Calculations on cubic GaBa₂SbS₆ (space group Fm-3m, no. 225) with DFT-PBEsol yield a D(E) averaged from about 0.2 eV below to about 0.2 eV above EF of 0.453 states/eV per atom.